Simulation summary

r2SCAN meta-GGA run on Nb2PS [Imm2, no. 44], partner: Al(001) finished: W_adh with Al(001) (DFT, r²SCAN) = 3.09 J m⁻²